crystal & symmetry & theory & remark & result \\
\hline
BaSbF6 & C2/m & r²SCAN & - & electron band mass 23.00 m_e \\
Pm$_3$MgAlS$_7$ & P6$_3$, No. 173 & HSE06 & 4f levels left out & calculated smallest direct band-gap energy E$_g$,dir 3.74 eV \\
Ru$_4$InSb$_{12}$ & Im-3, No. 204 & r²SCAN & - & reflectance at a wavelength of 450 nm 55 %; reflectance at a wavelength of 550 nm 49 %; reflectance at a wavelength of 633 nm 47 %; reflectance at a wavelength of 650 nm 47 % \\
Ag$_3$SCl & P2$_1$, No. 4 & r²SCAN & - & hole eff. mass (a direction) 0.68 m_e; effective hole mass parallel to b 1.3 m_e; c-axis hole effective mass 2.6 m_e \\
C$_{17}$H$_{20}$F$_2$N$_4$O$_3$S & P1, No. 1 & r²SCAN+rVV10 & - & electron band mass 6.60 m_e \\
Ag3ZrBr7 & Cm & r²SCAN+rVV10 & - & zz component of the Zr electric-field-gradient tensor in its principal axis system 1.67 ×10²¹ V/m²; asymmetry parameter of the electric field gradient at Zr 0.58; Zr NQCC (absolute value) 7.12 MHz; highest ν$_{NQR}$(Zr) 2.02 MHz \\
Y$_2$H$_4$Se & R-3m, No. 166 & r²SCAN shifted to the HSE06 gap & - & static refractive index n(0) 2.62; ion-clamped dielectric constant 6.87; real part of the complex refractive index at 589 nm 2.95; long-wavelength refractive-index anisotropy 0.121; birefringence at 589 nm 0.344; direct absorption onset at α = 1 μm⁻¹ 2.21 eV \\
NbNiRh$_2$ & P4/mmm, No. 123 & r²SCAN & - & Ni NQCC (absolute value) 5.11 MHz; highest ν$_{NQR}$(Ni) 2.56 MHz; zz component of the Rh electric-field-gradient tensor in its principal axis system -5.21 ×10²¹ V/m²; asymmetry parameter of the electric field gradient at Rh 0.92 \\
La$_6$P$_5$Te & C2/m, No. 12 & r²SCAN+rVV10 & - & tellurium 5s band centre (filled states only, Fermi level at zero) -11.68 eV; 5p-projected electron count per Te site in the occupied bands 4.3; tellurium 5p band centre (filled states only, Fermi level at zero) -3.45 eV \\
CoInNbS$_3$ & P2$_1$/m, No. 11 & r²SCAN & - & rigidity modulus 24.4 GPa; E 59.5 GPa; Poisson's ratio ν 0.22; ρ 4.92 g/cc; bulk modulus (K) 29.1 GPa; elastic anisotropy (universal index) 2.6 \\
Hf$_3$Pd$_4$ & R-3, No. 148 & r²SCAN & - & color coordinate L* 72; CIELAB a* 4; yellowness (b*) 7; CIE 1976 a,b chroma 8 \\
Sc2CoAu & P4/mmm & r²SCAN & - & reflectance dip wavelength 560 nm; dip reflectance 37 % \\